DFT results

RhSnS3 (P21/m) by r2SCAN+rVV10 => average volume per atom 19.8 Å³ per atom
Rb2CaSn2S4 (C2/m) by r2SCAN+rVV10 => average volume per atom 28.6 Å³ per atom
Er3B5O12 (Pmna) by r2SCAN => average volume per atom 9.1 Å³ per atom
Cr2TaTe6 (C2/m) by r2SCAN+rVV10 => average volume per atom 27.6 Å³ per atom
Li4Ba3Si2N6 (C2/m) by r2SCAN => average volume per atom 13.4 Å³ per atom
SrRu4Bi12 (Im-3) by r2SCAN+rVV10 => average volume per atom 26.8 Å³ per atom
C15H14O7 (P21) by r2SCAN+rVV10 => average volume per atom 9.2 Å³ per atom
KTP-type KSnO(AsO4) by r2SCAN => average volume per atom 15.6 Å³ per atom
Li4SrAs2 (R-3m) by r2SCAN => average volume per atom 19.2 Å³ per atom
K2LiCeCl6 (P21/c) by r2SCAN+U => average volume per atom 27.8 Å³ per atom
TaNb2W2 (Cmcm) by r2SCAN => average volume per atom 17.0 Å³ per atom
Zr5Ge2As (I4/mcm) by r2SCAN => average volume per atom 19.6 Å³ per atom